{"compound": "YGaO3", "space_group": "R32", "system": "R32 ordered phase, 57% dissimilar pairs", "method": "PBE0", "remark": "doubtful: it includes the strain energy of another functional's geometry", "total energy with respect to the R32 configuration with 71% unlike-atom pairs [meV/atom]": 1.183}